1. amorphous multicomponent oxide with In, Ga and Zn cations in a mole ratio of 1:2:1, O atom (bonded to 1 In, 1 Ga and 1 Zn; 2.72 Å from the defect) at interstitial H (charge -1; as H on metal; nearest metals Zn at 1.7 Å, In at 2.0 Å, In at 2.6 Å, Zn at 3.0 Å and Ga at 3.1 Å): LAK on r2SCAN geometries (remark: such values missed their lab check; a learned potential made the glass; usually not the lowest form at this charge) electric quadrupole coupling constant C_Q of the O-17 nucleus 4.99 MHz
2. B1 MgO, V_O, charge +1, spin 1/2, about Oh symmetry, nucleus: Mg with 6 O at 2.09 to 2.14 Å, 2.91 Å from the atom with the most spin, mean of 24 alike: PBEsol on HSE06 geometries ²⁵Mg quadrupolar coupling constant CQ 1.02 MHz, Voronoi spin population of the atom 0.001 electrons
3. amorphous SiO2 surface with an OH density of 4.1 nm⁻², reaction O-H* + Mo(PhEt)2 → O-Mo(PhEt)(PhEt·H)* (Mo(PhEt)2 = bis(ethylbenzene)molybdenum) at a full inhibitor layer of (dimethylamino)trimethylsilane (bound by SiMe3(NMe2) + H* → SiC3H9* + C2H7N; 2.8 per nm²), 1.45 nm² cell, gas at 10 Pa: transition-state theory on optB88-vdW//r2SCAN+rVV10 (remark: not checked against measurements; a spectator ligand has slipped on or left its metal; an unconfirmed saddle; one patch of a glass that a learned potential made; the slab has a lower form; with estimated vibrations) activation energy for reaction out of the adsorbed state from the Arrhenius equation at 250 °C 3.52 eV, log10 of the first-order rate constant for reaction of the adsorbed species, in s⁻¹, at 250 °C -21.2, log10 of the rate constant of the reverse reaction in s⁻¹ at 250 °C 9.8, log10 of the forward turnover frequency in s⁻¹ at 250 °C, neglecting the reverse reaction -27.2
4. amorphous HfO2 with 6.7 OH per nm², reaction O-H* + Ru(tmm)(CO)3 → O-Ru(CO)3(tmm·H)* (Ru(tmm)(CO)3 = tricarbonyl(trimethylenemethane)ruthenium) at a full inhibitor layer of 3-hexyne (bound by hexyne + H* → C6H11*; 2.5 per nm²), 1.19 nm² cell: HSE06-D3(BJ)//r2SCAN+rVV10 (remark: not checked against measurements; one patch of a glass that a learned potential made) ΔE‡ relative to the separated reactants 2.31 eV, activation barrier from the adsorbed state 2.91 eV, ETS(inhibited) − ETS(uninhibited), each at its best site 1.91 eV, energy change of reaction from isolated reactants to adsorbed products 0.99 eV
5. the gas-phase ion-pair formation e⁻ + Ni(PF3)4 → Ni(PF3)3⁺ + PF3⁻ + e⁻: ωB97M-V//ωB97X-D3(BJ) (remark: not checked against measurements; the double hybrid and the other functionals disagree) reaction threshold energy from thermochemistry at 0 K 9.58 eV
6. amorphous In-Ga oxide (In:Ga = 2:1), Ga atom (bonded to 5 O; 2.38 Å from the defect) at interstitial H (charge +1; as a hydroxyl; nearest metals Ga at 2.4 Å, In at 2.7 Å, Ga at 2.8 Å, Ga at 3.0 Å and In at 3.2 Å): HSE06 on r2SCAN geometries (remark: such values missed their lab check; a learned potential made the glass) ⁷¹Ga quadrupole coupling constant (C_Q) -23.1 MHz
7. clean Si0.25Ge0.75(001)-2×1, band of the Si-H stretch of SiH bonded to two Cl and Si (one mode per cell) at the reacting site after the step SiH2Cl2(g) → SiHCl2* + H* (at the two atoms of one dimer (bare Si and bare Si)), 2.5 nm² cell: DFT (PBEsol) (remark: the product may have lower forms) average interatomic distance in the bonds that stretch 1.496 Å
8. amorphous In-Zn oxide (In:Zn = 5:1), In atom (bonded to 5 O; 2.82 Å from the defect) at interstitial H (charge +1; as a hydroxyl; nearest metals In at 2.6 Å, In at 2.7 Å, In at 2.7 Å, In at 2.8 Å and In at 3.0 Å): LAK on r2SCAN geometries (remark: such values missed their lab check, which had only other elements; a learned potential made the glass) quadrupole coupling constant C_Q of ¹¹⁵In -186 MHz
9. reaction Ru(tmm)(CO)3* → Ru(tmm)(CO)2* + CO* on Ru(0001) precovered with 7.5 H per nm², 1.59 nm² cell, tmm: trimethylenemethane: optB88-vdW//rev-vdW-DF2 (remark: the same calculation in rev-vdW-DF2 missed its lab check on clean surfaces' barriers; no saddle, as the path falls straight to the products) top of the proposed energy profile, with the gas-phase reactant as the zero of energy -2.90 eV
10. aqueous [Zn(HS)(H2O)4]⁺, trigonal bipyramidal, singlet; ligand, in any protonation state: sulfide: ωB97M-V/SMD//B3LYP-D4 with 12 explicit outer waters total IAO charge on the outer water molecules 0.42 e
11. gas-phase reaction Ti(NHEt)(NMe2)3 → Ti(NMe2)3 + NHEt: a collision-limit estimate on ωB97M-V//PBE0-D3(BJ) (remark: not checked against measurements; unsure, as CCSD(T) disagrees) log10 of an upper bound on the high-pressure rate constant in s⁻¹ at 200 °C -18.0, log10 of an upper bound on the high-pressure rate constant in s⁻¹ at 300 °C -11.5, log10 of an upper bound on the high-pressure rate constant in s⁻¹ at 400 °C -6.9
12. Mg1 Ru2 Sc3 (P4/mmm, tetragonal), (111) top surface, current in that plane and perpendicular to [1-10], single crystal with fully diffuse surfaces: r2SCAN + a Boltzmann size-effect model (remark: not checked against measurements; its bulk resistivity comes from a calculation that missed its lab check) 295 K resistivity of a 5 nm-thick film 18.7 μΩ·cm, 295 K resistivity of a 10 nm-thick film 14.6 μΩ·cm, 295 K resistivity of a 20 nm-thick film 12.4 μΩ·cm
13. homoepitaxial Cu adatom at a close-packed step on Cu(100): DFT (PBEsol) (remark: the same calculation in r2SCAN+rVV10 missed its lab check on metal adatoms) adatom adsorption energy at the lower step edge, referenced to the isolated atom (negative if bound) -3.801 eV
14. cleavage of fluorine from surface-bound SiFCH3, with SiCH3 and F both staying adsorbed, on NbSi2(10-12) terminated by silicon: RPBE//rev-vdW-DF2 (remark: not checked against measurements) reaction energy with each species adsorbed separately -0.28 eV
15. bare (100) face of TiN, HfCl4 adsorbed on a full inhibitor layer of ethanol (bound by EtOH → C2H5O* + ½ H2; 6.7 per nm²), 1.78 nm² cell: r2SCAN+rVV10 shortest distance from the molecule's Hf to an inhibitor's H 3.06 Å, precursor Hf height above the top non-hydrogen atom of the undisturbed layer 3.3 Å, net charge of the adsorbed molecule by Bader charge analysis 0.00 e
16. homoepitaxial Al adatom at a close-packed step on Al(100): transition-state theory on PBEsol with r2SCAN+rVV10's prefactor (remark: the same calculation in r2SCAN+rVV10 missed its lab check on barriers) interlayer mass-transport rate per path, hopping mechanism, downward, at 25 °C 0.46 s⁻¹, interlayer mass-transport rate per path, hopping mechanism, downward, at 100 °C 200 s⁻¹, interlayer mass-transport rate per path, hopping mechanism, downward, at 250 °C 210000 s⁻¹, interlayer mass-transport rate per path, hopping mechanism, downward, at 400 °C 1e+07 s⁻¹
17. single gas-phase pair of neutral Ca and Fe atoms, lowest electronic state found, spin-unrestricted: scalar-relativistic Hartree-Fock (remark: unlike r2SCAN's) excess of α over β electrons at an interatomic distance of 2 Å 4
18. amorphous InGaZnO4 with a low mass density of 5.24 g cm⁻³, O atom (bonded to 1 Ga and 2 Zn; 3.43 Å from the defect) at an O vacancy (charge 0; the missing O was bonded to 2 In and 1 Zn; nearest metals In at 1.8 Å, Zn at 2.1 Å, In at 2.5 Å, Ga at 3.1 Å and Ga at 3.6 Å): HSE06 on r2SCAN geometries (remark: such values missed their lab check; a learned potential made the glass) electric quadrupole coupling constant C_Q of the O-17 nucleus 4.77 MHz
19. oxidation of the Ge–H bond in the SiGe cluster model Ge(SiH3)(OH)2–H by HO2⁻ in water, 3 further explicit waters, etchant at 1 mol/L, one-step oxidation: LC-ωPBE-D3(BJ)/SMD//B3LYP-D4 (remark: this method missed its lab check) relative Gibbs energy of the pre-reactive complex (25 °C, separated reactants as zero) 14.7 kJ mol⁻¹, ΔG‡ relative to separated reactants (Ge-O and H-O forming, Ge-H and O-O breaking, 25 °C) 126.6 kJ mol⁻¹, relative Gibbs energy of the post-reaction complex (25 °C, separated reactants as zero) -367.7 kJ mol⁻¹
20. amorphous multicomponent oxide with In, Ga and Zn cations in a mole ratio of 4:1:1, In atom (bonded to 5 O at 1.99 to 2.40 Å), defect-free, quenched sample 2: HSE06 on r2SCAN geometries (remark: such values missed their lab check, which had only other elements; a learned potential made the glass) quadrupole coupling constant C_Q of ¹¹⁵In 390 MHz
21. bare Si(100), with buckled dimers (p(2×2)), surface Si atom (bonded to 3 Si, and to Al of the adsorbate; 0.2 Å below the adsorbate-free surface's top heavy atom) beside intact adsorbed AlMe2(OiPr), coverage 0.85 per nm²: HSE06 ΔSCF on r2SCAN+rVV10 geometries (remark: its lab check passed, but had no case like this; at best metastable, as a reacted form is lower) Si 2p3/2 XPS binding energy referred to the vacuum level of the surface before adsorption and calibrated to a single measured peak 103.89 eV, XPS chemical shift of Si 2p3/2 from the substrate component -0.40 eV
22. Ag-for-Si substitution at the (110) twin interface in MnP-type NiSi, one solute atom per 0.68 nm²: r2SCAN meta-GGA (remark: not checked against measurements; the fracture surfaces are metastable) Rice-Wang ΔW_sep per solute, no solute migration to a better surface site after cleavage (< 0 embrittling) -0.39 eV, segregation-induced change in ideal work of fracture per unit area, solute staying at its as-cleaved site -0.09 J/m^2, FS segregation energy of the solute from a substitutional site in bulk NiSi, solute remaining at the site exposed by cleavage (negative = bound) -0.91 eV
23. amorphous multicomponent oxide with In, Ga and Zn cations in a mole ratio of 1:4:1, Ga atom (bonded to 4 O; 3.99 Å from the defect) at an O vacancy holding one H (charge -1; as H on metal; the missing O was bonded to 3 Ga; nearest metals Ga at 1.8 Å, Ga at 2.0 Å, Ga at 2.3 Å, In at 2.8 Å and Ga at 2.9 Å): LAK on r2SCAN geometries (remark: such values missed their lab check; a learned potential made the glass; metals trap two of the electrons, and in HSE06 such forms are almost never as stable as charge +1; includes a lasting rearrangement of the glass) ⁷¹Ga quadrupole coupling constant (C_Q) -9.2 MHz
24. RuSb (Pnma): r2SCAN+SOC (remark: not checked against measurements) Sharvin conductance per unit area through the (111) plane 0.647 ×10¹⁵ S/m², orientation-averaged ballistic conductance per unit area 0.592 ×10¹⁵ S/m²
25. amorphous Al2O3 surface with an OH density of 7.2 nm⁻², H2O adsorbed on a full inhibitor layer of aniline (bound by aniline + OH* → C6H6N* + H2O; 4.5 per nm²), 1.11 nm² cell: r2SCAN+rVV10 (remark: this method missed its lab check on layers' densities and losses; one patch of a glass that a learned potential made; the slab has a lower form) molecular adsorption energy (negative if bound) -1.00 eV
26. Ir(C2H4)2* → Ir(C2H4)* + C2H4* on Ir(111): harmonic transition-state theory on optB88-vdW//rev-vdW-DF2 (remark: the same calculation in rev-vdW-DF2 missed its lab check on barriers) 200 °C forward rate constant, log10(k/s⁻¹) 9.8, 300 °C forward rate constant, log10(k/s⁻¹) 10.3, 400 °C forward rate constant, log10(k/s⁻¹) 10.6, common logarithm of the rate constant of the back reaction in s⁻¹ per site, at 300 °C and unit coverages 8.2
27. electron-impact ion-pair formation from gas-phase NBr2 giving NBr⁺ and Br⁻: r2SCAN-D4//ωB97X-D3(BJ) (remark: not checked against measurements) reaction threshold energy from thermochemistry at 0 K 8.93 eV
28. Sn1 Ta3 (Pm-3n, cubic), r2SCAN structure: r2SCAN+SOC Sharvin conductance per unit area through the (001) plane 0.645 ×10¹⁵ S/m², Sharvin conductance per unit area through the (110) plane 0.687 ×10¹⁵ S/m², Sharvin conductance per unit area through the (111) plane 0.695 ×10¹⁵ S/m²
29. an O vacancy with added 2 F near the interface of amorphous HfO2 on amorphous InGaZnO4, 0.0 Å into the amorphous HfO2 from interface 1: TASK (remark: one site in one model; includes a wider rearrangement of the stack; the same calculation in HSE06 missed its lab check) (+2/0) charge transition level above the a-InGaZnO4 VBM 0.98 eV
30. Al1 Cu1 (C2/m, monoclinic), Cu_i, in an open site, not as a dumbbell, lowest such form found, cell with β = 125°: r2SCAN meta-GGA relaxation volume in a 100-site supercell 8.0 Å3, Bader charge on the interstitial Cu atom -1.70 e
31. gas-phase ligand exchange MoH2Cp2 + SiH2I2 → MoHCp2I + SiH3I: ωB97X-D3(BJ) S(products) − S(reactants) at 298 K and 1 bar -3.2 J/(mol K), reaction zero-point energy change ΔE_ZPE 1.6 kJ mol⁻¹
32. aqueous cleavage of the Si-N bond of Si(NH2)2(OH)-NHSiH3 (a cluster model of silicon nitride) by H2O2 (keeping its O-O bond), 3 further explicit waters, etchant at 1 mol/L, associative path: LC-ωPBE-D3(BJ)/SMD//B3LYP-D4 (remark: this method missed its lab check; in ωB97M-V/SMD it lies below a neighboring minimum, so is no barrier from that side) relative Gibbs energy of TS2 (hydrogen transfer, 25 °C, separated reactants as zero) 18.4 kJ mol⁻¹